Computed values

PBEsol gives m-zirconium dioxide (-3% strain applied along the [001] axis) an electron effective mass of 1.53 m0. N12 predicts that Na2SnBrI3 [I4mm] (at 6 GPa) (remark: doubtful: the k-mesh, or the interpolation on it, may be too coarse) has an electron effective mass of 0.17 m0. r2SCAN gives MgLaNO [Pca21] (remark: doubtful) an electron effective mass of 1.14 m0. HSE06 predicts that Y4Hf3Zr3O18 [Cm] (2.5 GPa) (remark: doubtful) has an electron effective mass of 0.89 m0. PBEsol gives Pb3CdTe4 [R-3m] (remark: doubtful: the gap is so narrow that the bands may be inverted) an electron effective mass of 0.13 m0. TASK gives KZnCoH6 [P312] (5 GPa) an electron effective mass of 1.21 m0. LDA gives Pb3SSeTe [P3m1] (remark: doubtful: the gap is so narrow that the bands may be inverted) an electron effective mass of 0.11 m0. TASK predicts that rock-salt zinc oxide (uniaxially strained by -1.5% along [111], zero transverse strain) has an electron effective mass of 0.25 m0. In experiments on unstrained ZnO (wurtzite, P63mc), the electron mass is 0.24 m_e. GLLB-SC gives indium monosulfide (InS) [Pnnm] (+4.5% shear deformation between [010] and [001]) an electron effective mass of 0.39 m0. When unstrained InS (orthorhombic, Pnnm) is measured, the electron mass is 0.4 m_e. r²SCAN+D3(BJ) predicts that C6H6In2F2O4 [P-1] has an electron effective mass of 0.96 m0. r²SCAN+rVV10 predicts that GeSSe [Ima2] (on the lattice of SiSSe) has an electron effective mass of 0.54 m0. vdW-DF2 gives magnesium hafnate (MgHfO3) [P4mm] (remark: doubtful: it relaxed to a cell whose proportions differ from the given one's by over 8%) an electron effective mass of 0.42 m0.